PbZnSeTe (space group R3m), lattice fixed to that of HgZnSeTe by hybrid DFT (HSE06) → calculated E_g^dir 1.427 eV
Ga4PAs2Sb (space group P-42m), on the lattice of Al4PAs2Sb by DFT (r2SCAN) → average distance from each atom to its closest neighbor 2.455 angstrom, ⟨d⟩ from the Ga site to its 4 NNs 2.492 angstrom
RbLi2Sb (space group Amm2) by DFT (LDA) → CBM effective mass 0.20 m_e
Cd2BeSeTe2 (space group Imm2) by hybrid DFT (HSE06) → calculated bandgap energy 1.73 eV